{"formula": "monoclinic Gd2MnCrO6", "sg": "P21/c", "xc": "r2SCAN+U", "formation energy [eV per atom]": -3.05}
{"formula": "monoclinic V5W5Cr2", "sg": "C2/m", "xc": "r2SCAN meta-GGA", "states at Fermi level with spin-orbit coupling [per eV per atom]": 0.64, "cohesive energy with spin-orbit coupling [eV/atom]": 5.67}
{"formula": "tetragonal MgGaCrO4", "sg": "P4122", "xc": "r2SCAN+U", "calculated band gap [eV]": 3.92}
{"formula": "monoclinic TiIrSn", "sg": "Cm", "xc": "r2SCAN meta-GGA", "electrons per atom (filled shells, Sn 5p)": 3.0, "band centre from the valence band top (filled shells, Sn 5p) [eV]": -3.41}
{"formula": "monoclinic C14H12CuN4O4", "sg": "P21/c", "xc": "r2SCAN+rVV10 shifted to the HSE06 gap", "onset of direct absorption at 1 per μm [eV]": 4.25, "calculated onset above band gap [eV]": 0.32, "onset of direct absorption at 10 per μm [eV]": 5.35, "direct absorption at 589 nm [per μm]": 0.00, "efficiency of an ideal solar cell 0.5 μm thick by direct absorption [%]": 0.0}
{"formula": "orthorhombic Ba2CaPd2", "sg": "Immm", "xc": "r2SCAN meta-GGA", "width of hyperbolic range [eV]": 0.00, "mean interband ε2 from 800 to 2500 nm": 21}
{"formula": "orthorhombic K", "sg": "Cmcm", "xc": "r2SCAN meta-GGA", "absorption of a small sphere in water (400 to 700 nm) [μm²/μm³]": 89, "absorption of a small sphere in water (700 to 1350 nm) [μm²/μm³]": 11}
{"formula": "monoclinic Sc4Ni2Zn5", "sg": "P2/m", "xc": "r2SCAN meta-GGA", "interband ε2 (3 eV)": 12, "interband ε2 (5 eV)": 7.6}
{"formula": "triclinic Ca4Zn3FeSi8O24", "sg": "P1", "xc": "r2SCAN+U", "elastic constant (C45) [GPa]": 0.9, "elastic constant (C46) [GPa]": 0.8, "elastic constant (C56) [GPa]": 5.1}
{"formula": "tetragonal Hf2Ni2Pt", "sg": "P4/mbm", "xc": "r2SCAN meta-GGA", "interband ε2 (0.5 eV)": 68, "interband ε2 (0.75 eV)": 52, "interband ε2 (1 eV)": 41, "interband ε2 (1.25 eV)": 26, "interband ε2 (1.5 eV)": 20, "interband ε2 (2 eV)": 15}
{"formula": "tetragonal LaNiAl3", "sg": "I4mm", "xc": "r2SCAN meta-GGA", "plasma frequency [eV]": 4.50, "rms Fermi velocity [×10⁵ m/s]": 5.36, "resistivity times mean free path [×10⁻¹⁶ Ω m²]": 13.4, "lowest plasma frequency [eV]": 4.24, "highest plasma frequency [eV]": 4.63, "resistivity times mean free path along best axis [×10⁻¹⁶ Ω m²]": 13.0}
{"formula": "orthorhombic La2Se2S", "sg": "Cmc21", "xc": "r2SCAN+rVV10", "electron mass (along a) [m_e]": 0.43, "electron mass (along b) [m_e]": 0.49, "electron mass (along c) [m_e]": 0.54}
{"formula": "tetragonal V4Zn", "sg": "I4/mmm", "xc": "r2SCAN meta-GGA", "mean Bader basin volume (V) [Å³]": 13.1, "mean Bader basin volume (Zn) [Å³]": 16.2}
{"formula": "trigonal Cr2UO6", "sg": "P-31m", "xc": "r2SCAN+U", "electrons per atom (filled shells, O 2p)": 4.7, "band centre from the valence band top (filled shells, O 2p) [eV]": -3.22}
{"formula": "Hf4RuCu", "sg": "P4/mmm", "xc": "r2SCAN meta-GGA", "mean interband ε2 from 800 to 2500 nm": 32}
{"formula": "monoclinic C6H16Cl2N2O3", "sg": "P21", "xc": "HSE06 hybrid DFT", "calculated band gap [eV]": 6.90}